Q: What does r²SCAN give for SrCa2GeO (P4/mmm)?
A: The average Bader volume of Sr is 18.8 Å³, the average Bader volume of Ca is 14.8 Å³, the average Bader volume of Ge is 48.5 Å³ and the average Bader volume of O is 15.5 Å³.

Task: estimate the r2SCAN+rVV10 result for C11H17ClPd (P-1).
Answer: average Bader volume of Pd 19.0 Å³, average Bader volume of C 8.3 Å³, average Bader volume of H 6.5 Å³ and average Bader volume of Cl 27.9 Å³